DFT results

formula	space group	functional	Heyd–Scuseria–Ernzerhof (HSE06) energy gap Eg [eV]
MnNpF₆ (manganese neptunium fluoride)	Fm3̄m, No. 225	HSE06	3.64